Simulation summary

Crystal & Symmetry & Functional & Average DOS within approximately ±0.2 eV of the Fermi level [states/eV per atom] & ⟨v_F⟩ [10⁵ m/s] & Spin polarization around the Fermi energy [%] & Largest local spin magnetic moment μ_spin [μB] & observed \\
\hline
Heusler Co2MnGa & Fm-3m & LDA & 0.573 & 1.851 & 78.01 & 2.698 & ordered moment = 3 μB (L21, for Mn) \\